* Al2SSe2 (Immm): PET-OMat-S (machine-learned potential) shear modulus (Hill average) 42.18 GPa, Young's modulus (Hill average) 102.4 GPa, Poisson's ratio (Hill average) 0.214, longitudinal speed of sound in a polycrystal 5.389 km/s, transverse speed of sound in a polycrystal 3.250 km/s, elastic Debye temperature 392.3 K
* lithium nitridoferrate(II) (Immm, #71): r²SCAN (remark: doubtful: this method may have relaxed the cell to another structure than the given one) shear modulus (Hill average) 28.88 GPa, Young's modulus (Hill average) 72.84 GPa
* BaYMn4P4 (P4/mmm): SevenNet-l3i5 (machine-learned potential) shear modulus (Hill average) 52.08 GPa, Young's modulus (Hill average) 132.3 GPa, elastic constant C11 186.9 GPa, elastic constant C12 72.49 GPa, elastic constant C13 65.50 GPa, elastic constant C33 111.5 GPa
* MnRh2Si (Fm-3m): SevenNet-0 (machine-learned potential) shear modulus (Hill average) 31.32 GPa, Young's modulus (Hill average) 89.78 GPa, elastic constant C11 248.6 GPa, elastic constant C12 212.7 GPa, elastic constant C44 45.48 GPa, Poisson's ratio (Hill average) 0.433
* CsPbI3 (P4/mbm): r²SCAN shear modulus (Hill average) 6.89 GPa, Young's modulus (Hill average) 18.14 GPa, energy relative to the Pnma structure 24.90 meV/atom, Poisson's ratio (Hill average) 0.316, longitudinal speed of sound in a polycrystal 2.302 km/s
* Mn2CuGaN (P4/mmm): PET-OMat-S (machine-learned potential) (remark: not the ground state) shear modulus (Hill average) 65.30 GPa, Young's modulus (Hill average) 170.6 GPa, elastic constant C11 272.6 GPa, elastic constant C12 106.4 GPa, elastic constant C13 84.21 GPa, elastic constant C33 235.2 GPa
* PdS$_2$Br$_6$ (P$\bar{1}$, #2), on the lattice of PdSe2Br6: rVV10 shear modulus (Hill average) 4.55 GPa, Young's modulus (Hill average) 11.95 GPa, Poisson's ratio (Hill average) 0.314
* TiNAt (Pmmn, #59): PET-MAD-S 1.6+D3(BJ) (machine-learned potential) shear modulus (Hill average) 30.81 GPa, Young's modulus (Hill average) 76.79 GPa, Poisson's ratio (Hill average) 0.246
* ordered GaP$_{0.25}$As$_{0.25}$Sb$_{0.5}$ (Amm2, #38), at 1 GPa: PBEsol shear modulus (Hill average) 36.13 GPa, Young's modulus (Hill average) 91.61 GPa, Poisson's ratio (Hill average) 0.268, longitudinal speed of sound in a polycrystal 4.621 km/s, transverse speed of sound in a polycrystal 2.602 km/s, elastic Debye temperature 297.0 K
* TiTa2Mo (Fm-3m): EAM (force field) shear modulus (Hill average) 63.80 GPa, Young's modulus (Hill average) 170.4 GPa, energy relative to the Immm structure 13.01 meV/atom, Poisson's ratio (Hill average) 0.336, longitudinal speed of sound in a polycrystal 4.619 km/s, transverse speed of sound in a polycrystal 2.297 km/s
* Ni3PdSn3 (Cm): MACE-MPA-0 (machine-learned potential) shear modulus (Hill average) 29.03 GPa, Young's modulus (Hill average) 79.54 GPa, Poisson's ratio (Hill average) 0.370, longitudinal speed of sound in a polycrystal 3.977 km/s, transverse speed of sound in a polycrystal 1.807 km/s, elastic Debye temperature 235.7 K
* Hf3Zr2C4N (R3m): MACE-MPA-0 (machine-learned potential) shear modulus (Hill average) 191.0 GPa, Young's modulus (Hill average) 464.9 GPa, elastic constant C11 530.0 GPa, elastic constant C12 148.2 GPa, elastic constant C13 149.1 GPa, elastic constant C33 512.3 GPa
* Ti$_2$Mo$_5$ (C2/m, #12): EAM (force field) shear modulus (Hill average) 98.64 GPa, Young's modulus (Hill average) 254.8 GPa, Poisson's ratio (Hill average) 0.291, longitudinal speed of sound in a polycrystal 6.275 km/s, transverse speed of sound in a polycrystal 3.405 km/s, elastic Debye temperature 448.4 K
* BeCu$_2$PbSe$_4$ (I$\bar{4}$2m, #121): PET-OMAD-S (machine-learned potential) shear modulus (Hill average) 22.00 GPa, Young's modulus (Hill average) 58.88 GPa, elastic constant C11 82.08 GPa, elastic constant C12 50.36 GPa, elastic constant C13 52.29 GPa, elastic constant C33 71.92 GPa
* Cs2ThI6 (Fm-3m): PET-OMat-S (machine-learned potential) shear modulus (Hill average) 3.26 GPa, Young's modulus (Hill average) 8.48 GPa, elastic constant C11 10.20 GPa, elastic constant C12 5.41 GPa, elastic constant C44 4.02 GPa, Poisson's ratio (Hill average) 0.298
* HfNi$_7$ (P$\bar{6}$m2, #187): MACE-MPA-0 (machine-learned potential) shear modulus (Hill average) 63.56 GPa, Young's modulus (Hill average) 170.7 GPa, elastic constant C11 268.9 GPa, elastic constant C12 152.7 GPa, elastic constant C13 116.6 GPa, elastic constant C33 317.2 GPa
* ordered Hf$_{0.2}$Ti$_{0.8}$C (R$\bar{3}$m, #166): PET-OMat-S (machine-learned potential) shear modulus (Hill average) 161.6 GPa, Young's modulus (Hill average) 396.1 GPa, elastic constant C11 454.6 GPa, elastic constant C12 135.9 GPa, elastic constant C13 135.9 GPa, elastic constant C33 440.4 GPa
* PbSn4O9 (C2): HSE06 (remark: doubtful: the cell is unstable against strain in DFT) shear modulus (Hill average) 30.19 GPa, Young's modulus (Hill average) 81.18 GPa, Poisson's ratio (Hill average) 0.344, longitudinal speed of sound in a polycrystal 4.519 km/s, transverse speed of sound in a polycrystal 2.202 km/s, elastic Debye temperature 293.9 K
* Ba$_2$SrPbS$_4$ (P2/m, #10), on the lattice of Ba2SrCaS4: r²SCAN shear modulus (Hill average) 29.50 GPa, Young's modulus (Hill average) 75.37 GPa, Poisson's ratio (Hill average) 0.278, longitudinal speed of sound in a polycrystal 4.390 km/s, transverse speed of sound in a polycrystal 2.435 km/s
* CaLaPt2Si4 (Amm2), on the lattice of CaLaNi2Si4: PET-OMat-S (machine-learned potential) shear modulus (Hill average) 57.50 GPa, Young's modulus (Hill average) 154.5 GPa, Poisson's ratio (Hill average) 0.343, longitudinal speed of sound in a polycrystal 5.460 km/s, transverse speed of sound in a polycrystal 2.667 km/s, elastic Debye temperature 343.6 K
* Ru$_3$Cu$_4$ (R3m, #160): PET-OMat-S (machine-learned potential) shear modulus (Hill average) 81.87 GPa, Young's modulus (Hill average) 214.6 GPa, elastic constant C11 341.8 GPa, elastic constant C12 136.1 GPa, elastic constant C13 112.9 GPa, elastic constant C33 298.0 GPa
* Hf$_3$NbAl$_{12}$ (Im$\bar{3}$m, #229): SevenNet-0 (machine-learned potential) shear modulus (Hill average) 21.51 GPa, Young's modulus (Hill average) 60.54 GPa, elastic constant C11 127.2 GPa, elastic constant C12 99.98 GPa, elastic constant C44 29.20 GPa, Poisson's ratio (Hill average) 0.407
* PbGe2SeTe2 (I4/mmm): PBEsol shear modulus (Hill average) 18.93 GPa, Young's modulus (Hill average) 50.84 GPa, elastic constant C11 105.4 GPa, elastic constant C12 57.26 GPa, elastic constant C13 2.77 GPa
* Fe$_4$Pt$_3$Ag$_2$ (C2/m, #12): EAM (force field) shear modulus (Hill average) 56.92 GPa, Young's modulus (Hill average) 155.3 GPa, Poisson's ratio (Hill average) 0.364, longitudinal speed of sound in a polycrystal 4.367 km/s, transverse speed of sound in a polycrystal 2.018 km/s, elastic Debye temperature 284.1 K
* AuBiTe (C2/c, #15): PET-OMAD-S (machine-learned potential) (remark: doubtful: it relaxed to a cell whose proportions differ from the given one's by over 8%) shear modulus (Hill average) 16.55 GPa, Young's modulus (Hill average) 43.42 GPa, Poisson's ratio (Hill average) 0.312, longitudinal speed of sound in a polycrystal 2.356 km/s, transverse speed of sound in a polycrystal 1.232 km/s, elastic Debye temperature 136.6 K
* Li3NpSe4 (Fmmm): SevenNet-l3i5 (machine-learned potential) shear modulus (Hill average) 21.12 GPa, Young's modulus (Hill average) 54.04 GPa, Poisson's ratio (Hill average) 0.280, longitudinal speed of sound in a polycrystal 3.501 km/s, transverse speed of sound in a polycrystal 1.937 km/s, elastic Debye temperature 232.3 K
* Pd3Ir (P63/mmc): PET-OMat-S (machine-learned potential) shear modulus (Hill average) 58.78 GPa, Young's modulus (Hill average) 160.8 GPa, elastic constant C11 306.4 GPa, elastic constant C12 162.2 GPa, elastic constant C13 139.9 GPa, elastic constant C33 324.9 GPa
* InSbO4 (Cmmm), on the lattice of BiSbO4: PBEsol shear modulus (Hill average) 55.11 GPa, Young's modulus (Hill average) 130.1 GPa, Poisson's ratio (Hill average) 0.180, longitudinal speed of sound in a polycrystal 4.929 km/s, transverse speed of sound in a polycrystal 3.078 km/s, elastic Debye temperature 415.9 K
* Pb$_2$AlNbO$_6$ (Fm$\bar{3}$m, #225), on the lattice of Ba2AlNbO6: SevenNet-l3i5 (machine-learned potential) shear modulus (Hill average) 65.13 GPa, Young's modulus (Hill average) 168.9 GPa, elastic constant C11 198.7 GPa, elastic constant C12 107.9 GPa, elastic constant C44 83.00 GPa, Poisson's ratio (Hill average) 0.296
* MgBi$_2$Te$_4$ (R$\bar{3}$m, #166): rev-vdW-DF2 shear modulus (Hill average) 20.23 GPa, Young's modulus (Hill average) 50.88 GPa, elastic constant C11 69.02 GPa, elastic constant C12 22.25 GPa, elastic constant C13 23.67 GPa
* Sn$_3$S$_2$Se$_4$ (P3m1, #156): MACE-MPA-0+D3(BJ) (machine-learned potential) shear modulus (Hill average) 18.31 GPa, Young's modulus (Hill average) 45.89 GPa, energy relative to the P-3m1 order with 33% unlike pairs -0.266 meV/atom, Poisson's ratio (Hill average) 0.253
* Ga7P5Sb2 (R3m): SevenNet-l3i5 (machine-learned potential) shear modulus (Hill average) 31.62 GPa, Young's modulus (Hill average) 81.20 GPa, elastic constant C11 110.0 GPa, elastic constant C12 42.96 GPa, elastic constant C13 36.62 GPa, elastic constant C33 111.5 GPa